Computed values

- Ti2Al (space group P63/mmc, no. 194), point defect V_Ti^× (14-fold site), Al-rich environment, 36 atoms per supercell: HSE06 (remark: doubtful: it includes the strain energy of another functional's geometry) formation energy 1.7 eV
- Cs4Sb2O5 (space group Cm, no. 8), point defect V_O^× (3-fold site), 44-site supercell, all Δμ = 0 relative to the elemental phases: PBEsol formation energy 3.3 eV
- Cs3MnH5 (space group I4/mcm), neutral H interstitial, 36-atom cell, from the pure elements: mBEEF (remark: doubtful: it includes the strain energy of another functional's geometry) formation energy 0.3 eV
- Sc4PdNi2Ag (space group R-3m, no. 166), point defect Sc_Pd^×, 32-site supercell, all Δμ = 0 relative to the elemental phases: HSE06 (remark: doubtful: it includes the strain energy of another functional's geometry) formation energy 3.3 eV
- Co6Ni3Cu (space group Amm2, no. 38), point defect V_Ni^× (next to 8 Co, 2 Cu and 2 Ni), 30-site supercell, all Δμ = 0 relative to the elemental phases: PBEsol formation energy 1.8 eV
- TaNbMoAl9 (space group Cm), neutral Al vacancy (next to 8 Al, 1 Mo and 3 Nb), 36-atom cell, from the pure elements: PBEsol formation energy 1.8 eV
- TlCdZrF7 (space group Cmcm, no. 63), point defect V_Tl^×, 40-site supercell, all Δμ = 0 relative to the elemental phases: MS0 (remark: doubtful: it includes the strain energy of another functional's geometry) formation energy 3.4 eV
- WMoSeTe3, point defect Mo_W^× in a sheet, 36-site supercell, all Δμ = 0 relative to the elemental phases: r2SCAN formation energy -0.6 eV
- Sc2HfIr9 (space group P4/mmm), neutral Hf-on-Ir antisite (site 2 of 4), 24-atom cell, from the pure elements: r2SCAN formation energy -0.8 eV
- Sr4OCl6 (strontium oxychloride) (space group P63mc, no. 186), point defect V_Cl^× (4-fold site), 44-site supercell, all Δμ = 0 relative to the elemental phases: r2SCAN+D4 formation energy 5.0 eV
- AcCoOsO6 (space group P312), neutral H interstitial, 27-atom cell, from the pure elements: PBEsol formation energy -0.3 eV
- Sr2LaCu9 (space group C2/m, no. 12), point defect La_Sr^×, 36-site supercell, all Δμ = 0 relative to the elemental phases: HSE06 (remark: doubtful: it includes the strain energy of another functional's geometry) formation energy -0.5 eV